Li₄CuMn₃(PO₄)₄ [Pm, No. 6] / r2SCAN+U / ⟨μ_spin(Cu)⟩ including induced moments: 1 Bohr magnetons
BaRuVO₆ [P312, No. 149] / r2SCAN meta-GGA / ⟨μ_spin(Ru)⟩ including induced moments: 2.9 Bohr magnetons
MgRuTaO₆ [P4₂nm, No. 102] / r2SCAN meta-GGA / ⟨μ_spin(Ru)⟩ including induced moments: 2.88 Bohr magnetons
Co2Ta2O7 [C2/m] / r2SCAN+U / ⟨μ_spin(Co)⟩ including induced moments: 3 Bohr magnetons
MgMoF₆ [C2/m, No. 12] / r2SCAN+U+rVV10 / ⟨μ_spin(Mo)⟩ including induced moments: 2 Bohr magnetons
KCo(HCO2)3 [C2/c] / r2SCAN+U / ⟨μ_spin(Co)⟩ including induced moments: 3 Bohr magnetons
Sc₂C [R-3m, No. 166] / r2SCAN meta-GGA / ⟨μ_spin(Sc)⟩ including induced moments: 0.08 Bohr magnetons
MnCr2HfS6 [R3] / r2SCAN meta-GGA / ⟨μ_spin(Mn)⟩ including induced moments: 4.78 Bohr magnetons
Sr₂LaMn₂O₇ [I4/mmm, No. 139] / r2SCAN meta-GGA / ⟨μ_spin(Mn)⟩ including induced moments: 3.49 Bohr magnetons
CdIrTeO6 [P-31c] / r2SCAN meta-GGA / ⟨μ_spin(Ir)⟩ including induced moments: 1 Bohr magnetons
MnH₂C₆O₄S [C2/c, No. 15] / r2SCAN+rVV10 / ⟨μ_spin(Mn)⟩ including induced moments: 5 Bohr magnetons
orthorhombic BaVS₃ [Cmc2₁, No. 36] / r2SCAN meta-GGA / ⟨μ_spin(V)⟩ including induced moments: 1 Bohr magnetons
Sr₂PdRhO₆ [C2/m, No. 12] / r2SCAN meta-GGA / ⟨μ_spin(Rh)⟩ including induced moments: 1 Bohr magnetons
DyMnO3 [Pnma] / r2SCAN+U / ⟨μ_spin(Mn)⟩ including induced moments: 4 Bohr magnetons
LiTiCoH₆ [F-43m, No. 216] / r2SCAN meta-GGA / ⟨μ_spin(Ti)⟩ including induced moments: 1.36 Bohr magnetons / ⟨μ_spin(Co)⟩ including induced moments: 0.62 Bohr magnetons
CuPtSbO₆ [C2/c, No. 15] / r2SCAN meta-GGA / ⟨μ_spin(Cu)⟩ including induced moments: 0.91 Bohr magnetons
Ca2MnInO5 [P21] / r2SCAN meta-GGA / ⟨μ_spin(Mn)⟩ including induced moments: 3.91 Bohr magnetons
YTiAs [I4/mmm, No. 139] / r2SCAN meta-GGA (remark: With all its spins parallel, the crystal lies 28 meV per spin above this order in r2SCAN, which is far more than in the model. So its spins don't follow the model, and none of these values can be relied on) / ⟨μ_spin(Ti)⟩ including induced moments: 1.45 Bohr magnetons
CaMgMnF₆ [P-31c, No. 163] / r2SCAN+U / ⟨μ_spin(Mn)⟩ including induced moments: 5 Bohr magnetons
CaFe₂Si₂B [P4/mmm, No. 123] / r2SCAN meta-GGA / ⟨μ_spin(Fe)⟩ including induced moments: 1.64 Bohr magnetons
Y₃FeGa₃Ge₂ [P-62m, No. 189] / r2SCAN meta-GGA / ⟨μ_spin(Fe)⟩ including induced moments: 1.27 Bohr magnetons
GdVO4 [I41/amd] / r2SCAN meta-GGA / ⟨μ_spin(Gd)⟩ including induced moments: 7 Bohr magnetons
ZrRu₂Zn [P4/mmm, No. 123] / r2SCAN meta-GGA / ⟨μ_spin(Ru)⟩ including induced moments: 0.29 Bohr magnetons
Tc2O3Br4 [C2/m] / r2SCAN meta-GGA / ⟨μ_spin(Tc)⟩ including induced moments: 1.34 Bohr magnetons